[PET-OMat-S (machine-learned potential)] Zr₂Ti₃VN₈ (Cm, no. 8): heat of formation = -1.44 eV per atom
[MS0] Rb2MgHF3 (Immm) (remark: doubtful: it includes the strain energy of another functional's geometry): heat of formation = -2.46 eV per atom
[HISS] Hf₄GaGeC₂ (P6̄m2, no. 187), (112̄0) facet, film 8.2 angstroms in thickness: vacuum work function = 3.38 eV
[HISS+SOC] KTcO3 (P21/m): calculated largest spacing between adjacent energy levels near the Fermi level = 3.518 eV, calculated ε(lowest unoccupied) − ε(highest occupied) = 3.518 eV
[r²SCAN] Fe₄CoGa₂ (R3̄m, no. 166), (0001) facet, film 5.8 angstroms in thickness: vacuum work function = 3.92 eV
[TM] TaWS₂Se₂ (Cm, no. 8), ultrathin sheet, 3 ML: DOS near E_F (about ±0.2 eV) = 0.468 states/eV per atom
[Stillinger-Weber (force field)] Hg₃TeSe₂ (Cmc2₁, no. 36): G_VRH = 17.11 GPa, Young's modulus (Voigt–Reuss–Hill average) = 45.90 GPa, highest Gamma-point phonon wavenumber of the calculated cell = 213.2 cm^-1, Poisson's ratio (Voigt–Reuss–Hill average) = 0.341, polycrystalline P-wave velocity = 2.940 km s⁻¹, speed of sound (shear waves, polycrystal) = 1.443 km s⁻¹
[HSE] Sc₄Pd₂AgIn (R3̄m, no. 166), (101̄0) facet, film 5.5 angstroms in thickness (remark: doubtful: it includes the strain energy of another functional's geometry): E_surf = 1.32 J/m²
[HSE] alpha-MoB₂, aluminum at the molybdenum position, 1 out of 8: DOS near E_F (about ±0.4 eV) = 0.330 states/eV per atom
[AM05] Mg₂Pd₃Sn (P3̄m1, no. 164): DOS near E_F (about ±0.2 eV) = 0.344 states/eV per atom
[PET-OMat-S (machine-learned potential)] LaAlWO₆ (P312, no. 149) (remark: without LO-TO splitting): highest-frequency Γ mode without LO–TO splitting = 778 cm^-1
[mBEEF] Cs3RbAg2Bi2 (Pm) (remark: doubtful: it includes the strain energy of another functional's geometry): heat of formation = -0.43 eV per atom
[MACE-MPA-0 (machine-learned potential)] ZrScCo4Al2 (P4/mmm): G_VRH = 65.52 GPa, Young's modulus (Voigt–Reuss–Hill average) = 172.1 GPa, highest Gamma-point phonon wavenumber of the calculated cell = 307.0 cm^-1, ΔE_mix vs. Pm3̄m ZrCo₂Al and Pm3̄m ScCo₂Al = 9.370 meV/atom, Poisson's ratio (Voigt–Reuss–Hill average) = 0.313, polycrystalline P-wave velocity = 6.109 km s⁻¹
[BEEF-vdW] L21 ZrNi₂Sn, (110) facet, film 8.8 angstroms in thickness: DOS near E_F (about ±0.2 eV) = 0.801 states/eV per atom
[optB88-vdW] Pt₃In₈Ga (Pm3̄m, no. 221): DOS near E_F (about ±0.4 eV) = 0.344 states/eV per atom
[r²SCAN] PbSn2Te3 (Immm), (100) surface, 4.5 Å film: ionization energy = 4.64 eV
[r²SCAN] Al₅N₄As (Cm, no. 8): DOS near E_F (about ±0.4 eV) = 0.089 states/eV per atom
[HSE] Au2CuSn (R3m): DOS near E_F (about ±0.4 eV) = 0.249 states/eV per atom
[r²SCAN] stannite-type Cu₂CdSiTe₄, tungsten at the copper position, 25% W-doped: unit cell dimension a = 6.188 angstrom, c lattice constant = 12.14 angstrom, ⟨d_NN⟩ (dopant site, 4-fold coordination) = 2.604 angstrom, relative change in volume per atom = 3.809 %
[HISS] V₂WSi₆ (C222, no. 21): calculated bandgap = 0.00 eV
[HSE] TaW₅Mo₄ (P4/mmm, no. 123), (110) facet, film 6.7 angstroms in thickness (remark: doubtful: it includes the strain energy of another functional's geometry): E_surf = 3.64 J/m²
[MS-B86bl] Hf₅Zn₃ (P4/mmm, no. 123), neutral vacancy on the hafnium sublattice (14-fold site), calculated in a cell of 32 atoms: DOS near E_F (about ±0.4 eV) = 0.720 states/eV per atom
[LAK] RbCrSe₂ (R3̄m, no. 166): largest atomic spin magnetic moment = 3.198 μB
[r²SCAN] Ni₂As (Fm3̄m, no. 225): DOS near E_F (about ±0.4 eV) = 0.794 states/eV per atom